Ti-site-substituted BaTiO₃ in the perovskite structure (1 C per 8 f.u.), fully relaxed, R3m, pseudocubic setting, a ≤ b ≤ c
functional: r²SCAN+rVV10
remark: not checked against measurements; functionals give different forms of the perovskite cell; includes local shifts around the defects
mean polar displacement of Ti along a: 0.122 Å
mean polar displacement of Ti along b: 0.122 Å
mean polar displacement of Ti along c: 0.122 Å

perovskite cell of 8 BaTiO₃ units with co-substitution of 1 Ba by La and 1 Ti by Al, single SQS, zero stress, space group R3m, pseudocubic axes a ≤ b ≤ c
functional: PBEsol
remark: not checked against measurements; includes local shifts around the defects
mean polar displacement of Ti along a: 0.060 Å
mean polar displacement of Ti along b: 0.060 Å
mean polar displacement of Ti along c: 0.060 Å

rutile TiO2 with 1 W for Ti and 2 N for O in 16 formula units, lowest arrangement found, stress-free, space group Fmm2, the ideal rutile cell's axes a ≤ b
functional: PBEsol
remark: not checked against measurements; undoped rutile TiO2 comes out much too soft; includes local shifts around the defects
mean polar displacement of Ti along a: 0.000 Å
mean polar displacement of Ti along b: 0.000 Å
mean polar displacement of Ti along c: 0.080 Å

perovskite cell of 8 BaTiO₃ units with co-substitution of 6 Ba by Nd and 6 Ti by Al, one quasi-random cell, stress-free, space group Ama2, pseudocubic axes a ≤ b ≤ c
functional: LDA
remark: not checked against measurements; includes local shifts around the defects
mean polar displacement of Ti along a: 0.000 Å
mean polar displacement of Ti along b: 0.018 Å
mean polar displacement of Ti along c: 0.018 Å
ionic polarization from formal charges: 1.0 μC/cm²

rutile TiO2 with 1 Dy for Ti and 1 F for O in 16 formula units, lowest arrangement found, stress-free, space group Cm, the ideal rutile cell's axes a ≤ b
functional: r²SCAN+rVV10
remark: not checked against measurements; the rutile cell can't hold a distortion that may lower it; undoped rutile TiO2 comes out much too soft; includes local shifts around the defects
mean polar displacement of Ti along a: 0.029 Å
mean polar displacement of Ti along b: 0.032 Å
mean polar displacement of Ti along c: 0.000 Å

anatase TiO2 with 1 Sc for Ti and 1 P for Ti in 16 formula units, lowest arrangement found, stress-free, space group P1, the ideal anatase cell's axes a ≤ b
functional: LDA
remark: not checked against measurements; includes local shifts around the defects
mean polar displacement of Ti along a: 0.000 Å
mean polar displacement of Ti along b: 0.006 Å
mean polar displacement of Ti along c: 0.008 Å

anatase TiO2 with 1 Mg for Ti and 2 Sb for Ti in 16 formula units, lowest arrangement found, stress-free, space group C2, the ideal anatase cell's axes a ≤ b
functional: PBEsol
remark: not checked against measurements; includes local shifts around the defects
mean polar displacement of Ti along a: 0.010 Å
mean polar displacement of Ti along b: 0.010 Å
mean polar displacement of Ti along c: 0.000 Å
ionic polarization from formal charges: 1.7 μC/cm²

perovskite cell of 8 BaTiO₃ units with co-substitution of 2 Ba by Sr and 2 Ti by Hf, Cm structure, one quasi-random supercell, no external stress, pseudo-cubic axes a, b, c from shortest to longest
functional: PBEsol
remark: not checked against measurements; includes local shifts around the defects
mean polar displacement of Ti along a: 0.064 Å
mean polar displacement of Ti along b: 0.064 Å
mean polar displacement of Ti along c: 0.170 Å

rutile TiO₂:B (3 B_Ti + 1 B_i per 16 f.u.), most stable ordering identified (P1), optimized at zero stress, undistorted rutile axes labeled so that a ≤ b
functional: PBEsol
remark: not checked against measurements; the rutile cell can't hold a distortion that may lower it; undoped rutile TiO2 comes out much too soft; includes local shifts around the defects
mean polar displacement of Ti along a: 0.071 Å
mean polar displacement of Ti along b: 0.034 Å
mean polar displacement of Ti along c: 0.029 Å

Ruddlesden-Popper Sr4Ti3O10 with 1 Ba for Sr in 2 formula units, stress-free, space group Amm2, the ideal Ruddlesden-Popper cell's axes a ≤ b
functional: r²SCAN+rVV10
remark: not checked against measurements; includes local shifts around the defects
mean polar displacement of Ti along a: 0.000 Å
mean polar displacement of Ti along b: 0.000 Å
mean polar displacement of Ti along c: 0.002 Å
ionic polarization from formal charges: 0.5 μC/cm²

rutile TiO₂ supercell (16 formula units) with 1 La and 1 Sb substituting for Ti atoms, most stable ordering identified (P1), optimized at zero stress, undistorted rutile axes labeled so that a ≤ b
functional: PBEsol
remark: not checked against measurements; the rutile cell is partly reconstructed; the rutile cell can't hold a distortion that may lower it; undoped rutile TiO2 comes out much too soft; includes local shifts around the defects
mean polar displacement of Ti along a: 0.067 Å
mean polar displacement of Ti along b: 0.006 Å
mean polar displacement of Ti along c: 0.036 Å

(001)-stacked superlattice of perovskite-structured BaTiO₃ and BaZrO₃, 3:1 layering, zero stress, Pmc21, pc axes labelled a ≤ b
functional: LDA
remark: not checked against measurements
mean polar displacement of Ti along a: 0.128 Å
mean polar displacement of Ti along b: 0.128 Å
mean polar displacement of Ti along c: 0.000 Å